PET-OMat-S+D3(BJ) (machine-learned potential) predicts that a sheet of BiSBr (space group P21/m) (2 layers) has a cleavage energy of 0.2 J m-2.
DFT (r2SCAN) gives monoclinic In₅GaSb₆ (space group C2) a cell volume per atom of 34 Å³/atom.